Computed values

Compound & System & Functional & Remark & Result \\
\hline
Si$_{4}$O$_{5}$N$_{2}$/Si(001) & O atom (bonded to 2 Si at 1.65 to 1.67 Å with an angle of 170°; 1.4 Å from the defect's centre; 2.5 Å into the amorphous Si4O5N2 from the interface) at an O vacancy with added F (charge 0; spin moment 1 μB; 2.1 Å into the amorphous Si4O5N2 from the interface) in a stack & PBEsol ΔSCF on HSE06 geometries & atoms' shifts narrowly missed their lab check; one small model of the interface & initial-state component of the O 1s binding-energy shift, referenced to the average peak position inside the pristine a-Si$_{4}$O$_{5}$N$_{2}$ 0.63 eV; core-hole relaxation contribution to the O 1s chemical shift vs. the defect-free a-Si$_{4}$O$_{5}$N$_{2}$ interior average -0.37 eV \\
α-cristobalite SiO2(101) with 4.9 single silanols per nm² & O atom (in C3H11AlNO3; bonded to H and O; accepting an H bond from O) of the adsorbed product of the step O-AlH2(NMe3)* + O3 → O-AlH(NMe3)(OOOH)* (earlier: AlH3(NMe3) binds at O-H and loses H as H2), coverage 0.61 per nm² & r²SCAN ΔSCF on r²SCAN+rVV10 geometries & its lab check passed, but had no case like this; the product may have lower forms & O 1s CLS in the initial-state approximation, relative to the substrate peak 2.53 eV \\
HfO$_{2}$($\bar{1}$11) (monoclinic, hydroxylated, 2.3 terminal OH + 2.3 bridging OH + 2.3 H$_{2}$O per nm²) & surface O atom (bonded to 3 Hf, and to O of the adsorbate; 1.7 Å below the adsorbate-free surface's top heavy atom) beside adsorbed atomic O, coverage 0.76 per nm² & r²SCAN ΔSCF on r²SCAN+rVV10 geometries & its lab check passed, but had no case like this & O 1s CLS in the initial-state approximation, relative to the substrate peak 2.18 eV \\
amorphous InGaZnO$_{4}$ with an amorphous SiO$_{2}$ overlayer (model #2) & O atom (bonded to 1 H at 0.97 Å, 1 Si at 1.69 Å and 1 In at 2.25 Å; bonded to the added H; 0.8 Å into the amorphous SiO2 from the interface) at N on O's site with added H (charge +5; spin moment 1 μB; 0.9 Å into the amorphous InGaZnO4 from the interface) in a stack & PBEsol ΔSCF on HSE06 geometries & atoms' shifts narrowly missed their lab check; one small model of the interface; includes a wider rearrangement of the stack; an unsure alignment; atoms move off their sites & initial-state term of ΔE$_{B}$(O 1s) relative to the same atom in the defect-free model 2.20 eV; final-state (screening) contribution to the O 1s binding energy shift relative to the same atom in the defect-free structure 0.86 eV \\